Simulation summary

According to r²SCAN+rVV10, Fe2Co (P-3m1, no. 164) has a D(E) averaged from about 0.2 eV below to about 0.2 eV above EF of 0.340 states/eV per atom, a degree of spin polarisation around EF of -24.43 % and a largest local spin magnetic moment μ_spin of 2.951 μB.
At the r2SCAN meta-GGA level, TiAl2Si2 (P-3m1, no. 164) shows a D(E) averaged from about 0.2 eV below to about 0.2 eV above EF of 0.295 states/eV per atom, a direction-averaged ωp of 2.259 eV, a Drude ħω_p (ab-plane component) of 2.604 eV, a c-axis Drude plasma frequency of 1.324 eV, a mean ρ0 × λ over crystal directions of 37.60 10⁻¹⁶ Ω m² and a product of resistivity and electron mean free path in the ab plane of 29.35 10⁻¹⁶ Ω m².
According to DFT (PBEsol), BaAgInSn2 (Imm2, no. 44) has a D(E) averaged from about 0.2 eV below to about 0.2 eV above EF of 0.328 states/eV per atom, a VRH shear modulus G of 18.62 GPa, a modulus of elasticity (Hill average) of 49.81 GPa, a direction-averaged ωp of 4.045 eV, a mean ρ0 × λ over crystal directions of 23.02 10⁻¹⁶ Ω m² and a Voigt-Reuss-Hill Poisson ratio ν_VRH of 0.337.
At the WC level, HfTa2W3 (P-3m1, no. 164) (in the unit cell of TiTa2W3) shows a D(E) averaged from about 0.2 eV below to about 0.2 eV above EF of 0.943 states/eV per atom.
According to HSE12s, Co2AlGe (P4/mmm) has a D(E) averaged from about 0.2 eV below to about 0.2 eV above EF of 0.415 states/eV per atom, a degree of spin polarisation around EF of -58.03 % and a largest local spin magnetic moment μ_spin of 1.355 μB.
At the DFT-LDA level, SrMgLa2 (Pmm2, no. 25) shows a D(E) averaged from about 0.2 eV below to about 0.2 eV above EF of 1.118 states/eV per atom and a mean Fermi speed of 2.850 10⁵ m/s.
At the BEEF-vdW level, HgSn2Se2Te (P3m1) shows a D(E) averaged from about 0.2 eV below to about 0.2 eV above EF of 0.303 states/eV per atom.
According to DFT (PBEsol), Ga4N3As (P3m1, no. 156) (+3% (10-10) biaxial strain, out-of-plane dimension fixed) has a D(E) averaged from about 0.2 eV below to about 0.2 eV above EF of 0.130 states/eV per atom and a direction-averaged in-plane stress σip (positive for tension) of 8.155 GPa.
According to r²SCAN+rVV10, Ta2MoCo (P4/mmm, no. 123) has a D(E) averaged from about 0.2 eV below to about 0.2 eV above EF of 0.721 states/eV per atom and a mean Fermi speed of 3.541 10⁵ m/s.
According to r2SCAN meta-GGA, C40 TaGe2 (+1.5% shear deformation between [0001] and [1-100]) has a D(E) averaged from about 0.2 eV below to about 0.2 eV above EF of 0.347 states/eV per atom, an E_strained − E_unstrained of 1.243 meV per atom and a τ_shear of 1.661 GPa.
According to WC, TiPtCu (P4/nmm, no. 129) has a D(E) averaged from about 0.2 eV below to about 0.2 eV above EF of 0.418 states/eV per atom.
At the mTASK level, Ga3BSb4 (R3m) shows a D(E) averaged from about 0.2 eV below to about 0.2 eV above EF of 0.025 states/eV per atom.